First-principles data

Task: estimate the MACE-MPA-0 (machine-learned potential) result for NbSiC2 (P3m1).
Answer: V/N 12 Å^3/atom